First-principles data

1. InVC2 in P63mc: PET-OMat-S (machine-learned potential) (remark: without LO-TO splitting) highest phonon wavenumber at q = 0 (without LO–TO splitting) 872 cm^-1
2. SnGeSb$_2$TeSe$_4$ in Cm, No. 8: MACE-MPA-0 (machine-learned potential) (remark: doubtful: the cell and its end members may not have kept one structure) mixing enthalpy with respect to Cm SnGeSb$_2$Te$_5$ and Cm SnGeSb$_2$Se$_5$ 11.77 meV atom⁻¹
3. TaTiSi$_2$ in Immm, No. 71, (100) surface plane, 5.4 Å slab: DFT-LDA (remark: doubtful) average DOS within approximately ±0.2 eV of the Fermi level 0.859 states/eV per atom
4. rutile GeO$_2$ in P4$_2$/mnm, No. 136, (100) surface plane, 11.1 Å slab: LAK (remark: doubtful: it includes the strain energy of another functional's geometry) specific surface energy 1.20 J m⁻²